Formula; System; Theory; Remark; Free-surface segregation energy, ΔE_seg^FS, relative to substitutional solute in bulk Ru, for the lowest-energy site on either fracture surface (negative = segregation favored) [eV]
Ag at the Σ7 symmetric tilt grain boundary with [0001] tilt axis and (21-30) boundary plane in hcp Ru; Γ = 1/0.61 atoms/nm²; r²SCAN; "not checked against measurements; the host has moments that may be an artifact"; -2.62